Crystal  Case  Functional  Remark  Result
melt-quenched amorphous InGaZnO$_4$ (quench rate 3 K/ps)  O atom (bonded to 2 In and 2 Zn at 1.90 to 2.21 Å), defect-free, melt-quenched sample 7  LAK on r2SCAN geometries  such values missed their lab check; a learned potential made the glass  NQCC C_Q for ¹⁷O -2.67 MHz
solid Pr(C5HMe4)3 (C5HMe4 has SMILES Cc1c(C)c(C)[cH-]c1C)  molecular crystal in the R-3 structure, primitive cell of 2 formula units  r2SCAN-D4//rev-vdW-DF2  the same calculation in rev-vdW-DF2 missed its lab check on differences between like compounds  E$_{sub}$ (no ZPE or thermal corrections) 134.6 kJ mol⁻¹; molar sublimation enthalpy Δ_subH_m(298 K) 130.3 kJ mol⁻¹; ΔE$_{disp}$ (D4 part of the static sublimation energy) 91.0 kJ mol⁻¹
wurtzite GaN with Sc on 16.7% of the cation sites, with the dopants confined to every second basal plane  stress-free, Ga40Sc8N48 cell  hybrid DFT (HSE06)  the same calculation in r2SCAN+rVV10 missed its lab check  ε∞ (E ⊥ c) 5.27; ε$_∞$,∥ 5.35
gaseous BiO⁻  anion of: bismuth monoxide  ωB97M-V//ωB97X-D3(BJ)  -  lowest-energy spin multiplicity 3
Al(CH$_3$)F$_2$(ads) → AlF$_2$(ads) + CH$_3$(ads) on RuAl(100) with Al termination  -  rev-vdW-DF2  this method puts whole depositions too far uphill  ΔE$_{rxn}$ (species adsorbed separately) 0.83 eV
surface reaction cyclo[C(C(C)(CH$_3$))CHCHC(CH$_3$)CHCH](a) → cyclo[C(C(C)(CH$_3$))CHCHC(CH$_2$)CHCH](a) + H(a) on the Ru(0001) facet  -  RPBE//rev-vdW-DF2  not checked against measurements  ΔE$_{rxn}$ (species adsorbed separately) -0.12 eV
SiO$_2$ film on Si$_3$N$_4$  O atom (bonded to 2 Si at 1.65 to 1.67 Å with an angle of 140°; 2.4 Å from the defect's centre; 2.7 Å into the amorphous SiO2 from the interface) at an O vacancy (charge 0; 4.0 Å into the amorphous SiO2 from the interface) in a stack  PBEsol ΔSCF on HSE06 geometries  atoms' shifts narrowly missed their lab check; one small model of the interface  change in the same atom's O 1s binding energy on introducing the defect -0.26 eV; initial-state term of ΔE$_B$(O 1s) relative to the same atom in the defect-free model -0.05 eV; final-state (screening) contribution to the O 1s binding energy shift relative to the same atom in the defect-free structure -0.21 eV
strontium-doped ZrO$_2$ in the polar Pca2_1 phase, Sr on 3.12% of cation sites with compensating V_O on 1.56% of O sites  (001) film, ε$_{xx}$ = ε$_{yy}$ = 0%, single SQS cell (Zr$_{31}$SrO$_{63}$)  DFT (r2SCAN)  not checked against measurements  ⟨ε^S⟩, static relative permittivity 26.0; κ along the surface normal of the film (static, fixed strain) 28.5; ⟨ε$_∞$⟩ 4.97; ε$_a$ at fixed strain (static, long axis) 22.2; low-frequency dielectric constant along [010], clamped cell 27.4; static dielectric constant parallel to the polarization axis c at constant strain 28.5
clean NiAl(110) surface  reaction HfCl4 → HfCl3* + Cl* at a full inhibitor layer of aniline (bound by aniline → C6H6N* + ½ H2; 4.3 per nm²), less one molecule per cell,, surface cell area 0.92 nm², p = 10 Pa  transition-state theory on rev-vdW-DF2//r2SCAN+rVV10  not checked against measurements; from a constrained structure, not a true saddle; the product can fall back, so it assumes a further step that takes 1 s; the top may be a constrained point on the way into the layer; with estimated vibrations  log10 of the net rate per site in s⁻¹ at 150 °C, ignoring competing reactions -8.5; log10 of the net rate per site in s⁻¹ at 250 °C, ignoring competing reactions -9.3; log10 of the net rate per site in s⁻¹ at 350 °C, ignoring competing reactions -9.8
hcp titanium  Mg–vacancy pair moving on the Ti sublattice, path: the lowest for long-range travel within one plane  DFT (PBEsol)  a rival form or path lies close; this method missed its lab check  migration barrier at a hydrostatic volumetric strain of -1.5% 0.540 eV; migration barrier at a hydrostatic volumetric strain of +1.5% 0.582 eV; migration energy at -2% biaxial strain in the (001) plane 0.487 eV; migration energy at +2% biaxial strain in the (001) plane 0.591 eV; migration energy at -1% strain under uniaxial stress along [100], most favorable orientation 0.485 eV
gas-phase ion-pair formation e⁻ + B(iPr)Cl2 → BCl2⁻ + iPr⁺ + e⁻  -  B2GP-PLYP-D3(BJ)//ωB97X-D3(BJ)  not checked against measurements  thermochemical threshold E$_{th}$(0 K) 10.26 eV
methylated amorphous SiO2 (a model of SiOCH), with 2.8 Si-CH3 and 1.4 OH per nm²  inhibitor layer of hexafluoroacetylacetone (enol) (bound by Hhfac + OH* → C5HO2F6* + H2O), 1.45 nm² cell  r2SCAN+rVV10  this method missed its lab check on layers' densities and losses; another form might fill its gaps; one patch of a glass that a learned potential made; the slab may have a lower form; this layer may not form  maximum coverage before sites run out or added molecules gain over 0.6 eV less than the first 0.7 molecules per nm²
Si(100)-(2×1), with one F on each dimer atom  C atom (in C2H6Ga; bonded to 3 H and Ga; one of 2 alike) of reacted GaMe3 (split into C2H6Ga (on Si) and CH3 (on Si)), coverage 0.85 per nm²  r2SCAN+rVV10  other products may be lower  length of the C–H bond 1.09 angstrom; length of the C–Ga bond 1.95 angstrom; vertical distance above the highest heavy atom of the adsorbate-free surface 1.8 angstrom
free-standing HfO$_2$ slab (parent phase: tetragonal P42/nmc, orientation: (100), cation layers: 8)  hkl in the 3.6 × 3.6 × 5.2 Å cell setting, 1 NH$_3$/37 Å² adsorbed on each face  PBEsol on r2SCAN+rVV10 geometries  not checked against measurements; it may have no barrier to the lower form; sensitive to the arrangement of H; only metastable  magnitude of the vacuum-level step across the film 0.00 eV
CH$_2$C(CH)O* dissociation into CH$_2$CO* and CH* on Ni(111)  -  optB88-vdW//rev-vdW-DF2  not checked against measurements  ΔE$_{rxn}$ (species adsorbed separately) -0.16 eV
a shorted capacitor of polar (Pca21) ZrO2 (001) between Rh(111) electrodes  8 cation planes thick, fcc Rh strained to fit the film, abrupt single-domain model, polarization counted from cubic fluorite  PBEsol on r2SCAN+rVV10 geometries  the same calculation in HSE06 missed its lab check  electron injection barrier at the electrode from which the polarization points away 1.76 eV; φ$_{Bn}$ at the interface where P points from the film into the electrode 2.10 eV; E$_F$ − E$_V$ at the interface that the polarisation points away from 2.09 eV; p-type Schottky barrier with polarisation pointing towards the interface 1.74 eV
symmetric tilt grain boundary in hcp Zr with tilt axis [1-210] and grain boundary plane (20-25)  -  r2SCAN + Landauer transport  this method missed its lab check; may depend on the cell's size  area-specific resistance 1.76 fΩ m²; mean electron reflection probability 49.8 %; G/A (Landauer) 0.2825 ×10¹⁵ S/m²
cleavage of the Si–O bond by HF in water for the Si(OSiH$_3$)F$_2$-OSiH$_3$ cluster model of SiO$_2$  1 further explicit water, etchant at 1 mol/L, associative path  ωB97M-V/SMD//B3LYP-D4  this method missed its lab check; in ωB97M-V/SMD it lies below a neighboring minimum, so is no barrier from that side  first transition-state free energy with respect to infinitely separated reactants (silicon–fluorine bond formation and hydrogen transfer, 25 °C) 44.8 kJ mol⁻¹
a-GeS$_2$  one He atom, at the saddle point of the hop through one cell's limiting aperture, centered 2.71 Å from the closest atom of the undeformed glass, nearest contact He–S 2.75 Å  r2SCAN+rVV10  a learned potential made the glass  net charge on the He atom by Bader partitioning -0.02 e; largest single-atom displacement of the glass network 0.33 angstrom; host strain energy 0.03 eV
(-111) surface of monoclinic ZrO$_2$, bare at first, then loaded with 6.8 HF per nm²  A = 1.33 nm² per surface cell  r2SCAN+rVV10  a rebuilt layer, which a real surface needn't reach  mean Bader charge before modification of surface Zr bonded to 1 F of the added atoms 2.65 e; Q$_{Bader}$ (mean, after modification) of surface Zr bonded to 1 added F 2.70 e; ⟨d(Zr–O)⟩ of the intact back bonds before modification for surface Zr bonded to 1 of the added F atoms 2.169 angstrom; average backbond length to O after the modification for surface Zr bound to 1 of the added F (intact backbonds only) 2.169 angstrom
Ru adatom on Ru/Si-terminated Pnma Ru2Si(100)  ideal surface with the energetically preferred termination  DFT (PBEsol)  not checked against measurements; this ideal face wouldn't be stable in equilibrium  effective formation energy (stoichiometric bulk reference, 300 °C) 0.62 eV
interstitially incorporated N$_2$ molecule in amorphous gallium-zinc oxide (Ga:Zn molar ratio of 1:1)  site: beside a void, form at q = 0: N$_2$ molecule, metal bonds: none on either N, E$_C$ − E$_F$ = 0 eV, reference: N$_2$(g)  HISS  a learned potential made the glass; not checked against measurements; without dispersion; one site in one model  formation energy at charge 0 0.84 eV
cubic yttrium sesquioxide  point defect S$_{\mathrm{O}}$, chemical potentials referenced to the elemental phases  rev-vdW-DF2 with HSE06 band edges  not checked against measurements  energy of defect formation with the Fermi level at the gap centre 3.92 eV; lowest-formation-energy charge state at midgap 0.00 e
wurtzite GaN with Ca on 8.33% of the cation sites and Ta on 4.17% of the cation sites  stress-free, one quasi-random Ga42Ca4Ta2N48 cell  r2SCAN+rVV10  this method missed its lab check  ε∞ (E ⊥ c) 5.59; ε$_∞$,∥ 5.75